Computed values

r²SCAN+rVV10 predicts that an unsupported 8-cation-layer (110) slab cleaved from ferroelectric o-Hf0.5Zr0.5O2 (Pca21) (polar axis c, Hf and Zr in alternate planes, with 1 × (3 O replaced by 2 N) on each face per 37 Å² cell) (remark: not checked against measurements) has a d_7,8 (cation layers numbered from the higher-E_vac surface) of 1.430 Å.
r²SCAN+rVV10 gives an unsupported 8-cation-layer (011) slab cleaved from ferroelectric o-HfO2 (Pca21) (polar axis c, with 2 H2O taken up on each face and 1 × (H⁺ taken off on the positive face and H⁺ added on the negative face) per 37 Å² cell) (remark: not checked against measurements) a cation sublattice layer spacing L7–L8 (L1 at the positive face of the polarization P) of 1.697 Å.
r²SCAN+rVV10 gives an unsupported 8-cation-layer (101) slab cleaved from ferroelectric o-ZrO2 (Pca21) (polar axis c, with 1 × (3 O replaced by 2 N) on each face per 37 Å² cell, faces named by its polarization as cut) (remark: not checked against measurements; the film left that phase as it relaxed, and what it became depends on the search) a cation sublattice layer spacing L7–L8 (L1 at the positive face of the polarization P) of 1.391 Å.